Computed values

SbAsTe₃ in C2/m, 300 K by r2SCAN+rVV10 → lattice thermal conductivity 1.2 W/(m K), isotopically pure lattice thermal conductivity 1.2 W/(m K), lattice thermal conductivity in 100 nm grains 0.94 W/(m K), lattice thermal diffusivity 0.91 mm²/s, isochoric heat capacity 1.29 MJ/(m³ K), heat capacity weighted anharmonic linewidth percent of frequency 3.6
ilmenite-type MnNiO₃, 600 K by r2SCAN+U → lattice thermal conductivity 11 W/(m K), isotopically pure lattice thermal conductivity 11 W/(m K), lattice thermal conductivity in 100 nm grains 7.0 W/(m K), lattice thermal diffusivity 2.7 mm²/s, isochoric heat capacity 3.99 MJ/(m³ K), heat capacity weighted anharmonic linewidth percent of frequency 1.8
Mg₃TeSe₂ in Cc, 300 K by r2SCAN+rVV10 → lattice thermal conductivity (a) 10 W/(m K), lattice thermal conductivity (b) 8.7 W/(m K), lattice thermal conductivity (c) 10 W/(m K)
Sr4PbI4 in C2/m, at 300 K by r2SCAN+rVV10 → lattice thermal conductivity 0.98 W/(m K), isotopically pure lattice thermal conductivity 0.98 W/(m K), lattice thermal conductivity in 100 nm grains 0.73 W/(m K), lattice thermal diffusivity 1.0 mm²/s, isochoric heat capacity 0.96 MJ/(m³ K), heat capacity weighted anharmonic linewidth percent of frequency 3.1
magnesium oxide (MgO) in P6₃mc, 600 K by r2SCAN → lattice thermal conductivity 40 W/(m K), isotopically pure lattice thermal conductivity 42 W/(m K), lattice thermal conductivity in 100 nm grains 30 W/(m K), lattice thermal diffusivity 12 mm²/s, isochoric heat capacity 3.20 MJ/(m³ K), heat capacity weighted anharmonic linewidth percent of frequency 1.1
HgLiPS₄ in I-4, 300 K by r2SCAN → lattice thermal conductivity (a) 0.69 W/(m K), lattice thermal conductivity (b) 0.69 W/(m K), lattice thermal conductivity (c) 0.93 W/(m K)
LaSrAsSe in R3m, 300 K by r2SCAN+rVV10 → lattice thermal conductivity 9.0 W/(m K), isotopically pure lattice thermal conductivity 9.2 W/(m K), lattice thermal conductivity in 100 nm grains 6.0 W/(m K), lattice thermal diffusivity 6.8 mm²/s, isochoric heat capacity 1.33 MJ/(m³ K), heat capacity weighted anharmonic linewidth percent of frequency 0.59
AgSr₃SbO₆ in R-3c, 600 K by r2SCAN → lattice thermal conductivity (a) 1.2 W/(m K), lattice thermal conductivity (b) 1.2 W/(m K), lattice thermal conductivity (c) 1.7 W/(m K)
MoBaSbO₆ in P312, 300 K by r2SCAN+U → lattice thermal conductivity 3.3 W/(m K), isotopically pure lattice thermal conductivity 3.3 W/(m K), lattice thermal conductivity in 100 nm grains 2.6 W/(m K), lattice thermal diffusivity 1.6 mm²/s, isochoric heat capacity 2.02 MJ/(m³ K), heat capacity weighted anharmonic linewidth percent of frequency 2.6
Mn₂ZnO₆ in P-31m, 300 K by r2SCAN+U (remark: metallic, and in good metals electrons carry most of the heat; the lattice part leaves out scattering by electrons, so may be too high) → lattice thermal conductivity (a) 8.5 W/(m K), lattice thermal conductivity (b) 8.5 W/(m K), lattice thermal conductivity (c) 3.8 W/(m K)
HfAgYS₄ in Imma, 600 K by r2SCAN → lattice thermal conductivity (a) 1.2 W/(m K), lattice thermal conductivity (b) 0.99 W/(m K), lattice thermal conductivity (c) 0.98 W/(m K)
RbInSe₂O₆ in Pnma, 300 K by r2SCAN → lattice thermal conductivity 1.0 W/(m K), isotopically pure lattice thermal conductivity 1.0 W/(m K), lattice thermal conductivity in 100 nm grains 0.90 W/(m K), lattice thermal diffusivity 0.53 mm²/s, isochoric heat capacity 1.89 MJ/(m³ K), heat capacity weighted anharmonic linewidth percent of frequency 5.4
GaNi₂SbO₆ in R3, 600 K by r2SCAN+U → lattice thermal conductivity 6.2 W/(m K), isotopically pure lattice thermal conductivity 6.2 W/(m K), lattice thermal conductivity in 100 nm grains 4.4 W/(m K), lattice thermal diffusivity 1.7 mm²/s, isochoric heat capacity 3.71 MJ/(m³ K), heat capacity weighted anharmonic linewidth percent of frequency 3.0
RuFeY₂O₇ in Imma, 300 K by r2SCAN+U → lattice thermal conductivity 3.0 W/(m K), isotopically pure lattice thermal conductivity 3.0 W/(m K), lattice thermal conductivity in 100 nm grains 2.2 W/(m K), lattice thermal diffusivity 1.1 mm²/s, isochoric heat capacity 2.74 MJ/(m³ K), heat capacity weighted anharmonic linewidth percent of frequency 4.9
MgKSb in P4/nmm, 300 K by r2SCAN+rVV10 → lattice thermal conductivity (a) 5.4 W/(m K), lattice thermal conductivity (b) 5.4 W/(m K), lattice thermal conductivity (c) 1.9 W/(m K)
ThAg₂Ba₂Se₅ in C2/m, 300 K by r2SCAN+rVV10 → lattice thermal conductivity (a) 0.88 W/(m K), lattice thermal conductivity (b) 1.5 W/(m K), lattice thermal conductivity (c) 0.65 W/(m K)
bridgmanite (MgSiO3) in Pnma, at 300 K by r2SCAN → lattice thermal conductivity 16 W/(m K), isotopically pure lattice thermal conductivity 16 W/(m K), lattice thermal conductivity in 100 nm grains 10 W/(m K), lattice thermal diffusivity 4.7 mm²/s, isochoric heat capacity 3.30 MJ/(m³ K), heat capacity weighted anharmonic linewidth percent of frequency 1.2 [experimental value: thermal conductivity 5.1 W/(m K) (perovskite, 300 K, dense body)]
CoLaTeO₆ in P312, 600 K by r2SCAN+U → lattice thermal conductivity 4.7 W/(m K), isotopically pure lattice thermal conductivity 4.7 W/(m K), lattice thermal conductivity in 100 nm grains 3.8 W/(m K), lattice thermal diffusivity 1.6 mm²/s, isochoric heat capacity 2.92 MJ/(m³ K), heat capacity weighted anharmonic linewidth percent of frequency 1.9
Pa₂N₃Cl in C2/m, 600 K by r2SCAN+rVV10 → lattice thermal conductivity 3.1 W/(m K), isotopically pure lattice thermal conductivity 3.1 W/(m K), lattice thermal conductivity in 100 nm grains 2.5 W/(m K), lattice thermal diffusivity 1.4 mm²/s, isochoric heat capacity 2.26 MJ/(m³ K), heat capacity weighted anharmonic linewidth percent of frequency 3.6
RhTeCl in C2/m, 300 K by r2SCAN+rVV10 → lattice thermal conductivity 9.0 W/(m K), isotopically pure lattice thermal conductivity 9.2 W/(m K), lattice thermal conductivity in 100 nm grains 5.9 W/(m K), lattice thermal diffusivity 5.4 mm²/s, isochoric heat capacity 1.68 MJ/(m³ K), heat capacity weighted anharmonic linewidth percent of frequency 0.89
CaNiC₂O₆ in R-3, 300 K by r2SCAN+U → lattice thermal conductivity 6.9 W/(m K), isotopically pure lattice thermal conductivity 6.9 W/(m K), lattice thermal conductivity in 100 nm grains 5.0 W/(m K), lattice thermal diffusivity 2.8 mm²/s, isochoric heat capacity 2.45 MJ/(m³ K), heat capacity weighted anharmonic linewidth percent of frequency 1.7
aluminum hydride (AlH₃) in Cmcm, 600 K by r2SCAN → lattice thermal conductivity (a) 13 W/(m K), lattice thermal conductivity (b) 11 W/(m K), lattice thermal conductivity (c) 19 W/(m K)
AlAgSiO₄ in I-4, 300 K by r2SCAN → lattice thermal conductivity 4.0 W/(m K), isotopically pure lattice thermal conductivity 4.0 W/(m K), lattice thermal conductivity in 100 nm grains 3.1 W/(m K), lattice thermal diffusivity 1.9 mm²/s, isochoric heat capacity 2.07 MJ/(m³ K), heat capacity weighted anharmonic linewidth percent of frequency 2.8
Ti₂Zn₃O₇ in Cmc2₁, 300 K by r2SCAN → lattice thermal conductivity (a) 2.7 W/(m K), lattice thermal conductivity (b) 3.0 W/(m K), lattice thermal conductivity (c) 3.0 W/(m K)